Calculated properties

Measurements on Ta3AlC2 (P63/mmc) find a density of 12.2 g/cm³ (theoretical density from lattice parameters).
Q: What does DFT (r2SCAN) give for Ta3AlC2 in R3m?
A: The density is 12.43 g/cm3, the decomposition energy ΔEd (compound minus competing phases) is 9 meV atom⁻¹, the atomization energy per atom is 7.76 eV atom⁻¹ and the DOS(EF) is 0.06 per eV per atom.

Task: estimate the a calculation of effective masses (r2SCAN on HSE06's structure, without spin-orbit coupling) result for Lu2Sn2O7 in Fd-3m.
Answer: energy separation between the highest and second-highest valence bands at the VBM k-point 0.00 eV

Q: What does DFT (r2SCAN) give for the AgZn3 (201) surface in Pmmn?
A: The E_vac − EF is 4.30 eV.

Q: What does DFT (r2SCAN) give for HgTe5 in P3221?
A: The formation energy from the elements is -0.05 eV atom⁻¹.